We ran LDA on MgSbS2Br (space group #12) and found that its calculated energy gap is 1.87 eV. In experiments on unstrained YVO4 (I41/amd), the optical gap is 4.0 eV (approximate absorption edge). We ran HSE06 on YVO4 (space group I41/amd) (+1.5% shear strain between [001] and [100]) and found that its calculated energy gap is 4.59 eV. When Cu2CdSiSeTe3 (space group #8) (uniaxial strain ε = -2% along [100]) is calculated with HSE06, the calculated energy gap is 1.29 eV. We ran optB88-vdW on AgGa3As2S2 (space group P-4m2) (on the lattice of AgGa3As2Se2) and found that its calculated energy gap is 0.00 eV.